Simulation summary

compound & symmetry & case & method & result \\
\hline
HgSc₂Hf₂N₃ & P6₃/mmc, No. 194 & - & DFT-LDA & total magnetic moment per atom 0.00 Bohr magnetons per atom \\
Tb₂Se₃ (terbium(III) selenide) & Fddd, No. 70 & - & DFT (r2SCAN) & crystal density 6.28 g/cc; E_compound − E_competing phases -77 meV/atom \\
Li₃CuHgZnSnSiS₈ & P1, No. 1 & (2-30)-oriented surface & DFT (r2SCAN) & surface energy σ 0.34 J m⁻² \\
Na2ZrGe2O7 & P-1 & (1-10) surface & r²SCAN+rVV10 & surface energy σ 0.93 J m⁻² \\
Ba₂CBi & Cc, No. 9 & - & DFT (r2SCAN) & bulk modulus B0 25 GPa \\
Nb₂O₃ (niobium(III) oxide) & R-3, No. 148 & - & DFT (r2SCAN) & theoretical energy band gap 0.25 eV \\
AgCuMgSiTe3Se & P1 & - & r²SCAN+rVV10 & shear modulus 18 GPa; Young's modulus E 48 GPa \\
Nb₂TeSe₃I₄ & Pc, No. 7 & - & r²SCAN+rVV10 & ΔHf -0.56 eV atom⁻¹ \\
Cu₃Nb₄O₁₂ & Im-3, No. 204 & point defect V(O)[0] & DFT (r2SCAN) & change in total supercell magnetisation on introducing a vacancy -2 μ_B \\
Ra₂Zr₆N₉ & P2₁/c, No. 14 & (100)-oriented surface & DFT (r2SCAN) & work function φ 2.62 eV \\
RbPbBiTeO₆ & Pmn2₁, No. 31 & - & DFT (r2SCAN) & total magnetic moment per atom 0.00 Bohr magnetons per atom \\
LuY₂CuO₆ & P2/c, No. 13 & - & hybrid DFT (HSE06) & theoretical Eg^dir 2.46 eV \\
Yb2GeS4 & Pnma & - & r²SCAN+rVV10 & crystal density 5.37 g/cc; cohesive energy Ec 4.58 eV atom⁻¹ \\
PtGa₃ & Cmcm, No. 63 & (130)-oriented surface & DFT (r2SCAN) & work function φ 4.42 eV \\
Cs₂C₂O₄ (cesium oxalate) & P2₁/c, No. 14 & - & hybrid DFT (HSE06) & theoretical Eg^dir 5.93 eV; theoretical band-gap energy (incl. SOC) 5.89 eV \\
Zr₃Si₄SbSe & Amm2, No. 38 & - & DFT (r2SCAN) & crystal density 5.84 g/cc; E_compound − E_competing phases 7 meV/atom; cohesive energy Ec 5.37 eV atom⁻¹; N(EF) 0.20 per eV per atom \\